First-principles data

Crystal, Space group, Theory, Remark, Highest optical phonon frequency at Γ [1/cm]
BaCu2F6, P21/m, DFT (r2SCAN), without LO-TO splitting, 492
FeB2, Pnma, DFT (r2SCAN), without LO-TO splitting, 947
Ca2HfS4, Cmmm, DFT (r2SCAN), without LO-TO splitting, 310
LiCrGe2O6, C2/c, r2SCAN+U, has imaginary modes; without LO-TO splitting, 927
AgPt(SO4)2, C2/m, DFT (r2SCAN), without LO-TO splitting, 1298
xenotime-type ScAsO4, -, DFT (r2SCAN), without LO-TO splitting, 912
Nb7Ru6B8, P6/m, DFT (r2SCAN), without LO-TO splitting, 669
BaFeO3, Cmcm, r2SCAN+U, has imaginary modes; without LO-TO splitting, 661
ZrTiMoO6, Pc, r2SCAN+U, without LO-TO splitting, 784
LaCu2O4, I41/a, DFT (r2SCAN), without LO-TO splitting, 620
ScAl7N8, Cm, DFT (r2SCAN), without LO-TO splitting, 765
CsTiBr3, C2/m, r2SCAN+U+rVV10, without LO-TO splitting, 254